Simulation summary

According to PET-OMat-S (machine-learned potential), Ti₃Mo₃Al₂C₄ (space group P3m1) (under biaxial strain of +1% in the (10-10) plane) has a strain energy per atom of 2.976 meV/atom and a half-trace of the in-plane stress tensor (compression negative) of 3.671 GPa.